Computed values

W6Ag (space group R-3) by TM -> density of states within about 0.2 eV of the Fermi level 0.557 states/eV per atom
Nb14FePt (space group P4/mmm) by BEEF-vdW -> density of states within about 0.4 eV of the Fermi level 0.905 states/eV per atom
CaMn2NP, slab cut parallel to the (100) plane, about 7 Å thick, orientation given in the ordered crystal's axes, with zinc in place of the outermost manganese by HSE12s -> net magnetic moment 0.77 μB per atom
Zr3C2(11-20) slab (space group R-3m), t_film = 5.0 Å by HSE06 (remark: doubtful: it includes the strain energy of another functional's geometry) -> surface energy 2.74 J/m²
Y5Si3 (space group P6_3/mcm) by HSE06 -> density of states within about 0.4 eV of the Fermi level 0.431 states/eV per atom
Se4TeO (space group C2) by LDA -> hole mass (harmonic mean over directions) 0.427 m_e
chalcopyrite ZnGeAs2, Si substitutional on Ge (Si_{Ge}), 1-in-10 replacement by HSE06 -> calculated widest gap near the Fermi level 1.149 eV, calculated gap between filled and empty levels 1.149 eV [experiment: undoped ZnGeAs2 (chalcopyrite, I-42d): band gap 1.15 eV (300 K)]
ordered In0.625Al0.375As (space group Cm), Zn substitutional on Al (Zn_{Al}) (site 2 of 3), 1-in-6 replacement by r2SCAN -> lattice constant a 27.61 Å, lattice constant b 4.178 Å, lattice constant c 7.284 Å, mean distance from the doped site to its 4 nearest neighbours 2.471 Å, change in volume per atom -0.182 %
RuZnO4 (space group P2/c) by SevenNet-0 (machine-learned potential) -> formation energy -0.97 eV per atom
Co6BGe2 (space group P-62m), Si substitutional on Ge (Si_{Ge}), 1-in-6 replacement by PBEsol -> density of states within about 0.4 eV of the Fermi level 1.133 states/eV per atom, spin polarisation near the Fermi level -48.23 %, net spin moment of the cell 15.57 μB, largest spin moment on one atom 1.008 μB
SrRh2P2 (space group I4/mmm), S substitutional on P (S_{P}), 1-in-10 replacement by r2SCAN -> lattice constant a 3.941 Å, lattice constant c 12.11 Å, mean distance from the doped site to its 4 nearest neighbours 2.878 Å, change in volume per atom 1.998 %
AgIn3(11-20) slab (space group P-6m2), t_film = 8.1 Å by r2SCAN+D3(BJ) -> density of states within about 0.2 eV of the Fermi level 0.417 states/eV per atom